First-principles data

Si2O3F2 [Cc]; r2SCAN+rVV10; formation enthalpy: -3.17 eV atom⁻¹
Li$_2$La$_3$I$_5$ [P$\bar{3}$m1]; r2SCAN+rVV10; formation enthalpy: -1.29 eV atom⁻¹
RaBa3Ta2O9 [P63/m]; r2SCAN+rVV10; formation enthalpy: -3.26 eV atom⁻¹
SnVS$_2$ [P6$_3$/mmc]; DFT (r2SCAN); formation enthalpy: -0.83 eV atom⁻¹
SrPd$_2$Si$_2$ [P4/nmm]; DFT-PBEsol; formation enthalpy: -0.78 eV atom⁻¹
iodine monochloride [Cmcm]; r2SCAN+rVV10; formation enthalpy: -0.23 eV atom⁻¹ [experimental value: ICl (P21/c): formation enthalpy -33.6 kJ/mol]
NiAlSi$_2$ [P3m1]; r2SCAN+rVV10; formation enthalpy: -0.37 eV atom⁻¹
Na3AlF6 [R-3], no spin; r2SCAN+rVV10; formation enthalpy: -3.42 eV atom⁻¹ [experimental value: Na3AlF6 (cryolite, P21/c): formation enthalpy -3.4301 eV/atom (298 K)]
Cs2Bi2ZrO6 [R-3m]; DFT (r2SCAN); formation enthalpy: -1.99 eV atom⁻¹
CsSeO$_2$F [P2$_1$/m]; r2SCAN+rVV10; formation enthalpy: -1.70 eV atom⁻¹
Ba3Nb6Si4O26 [P31m]; DFT (r2SCAN); formation enthalpy: -3.11 eV atom⁻¹
ZrTi$_2$O$_6$ [Imma]; DFT (r2SCAN); formation enthalpy: -3.42 eV atom⁻¹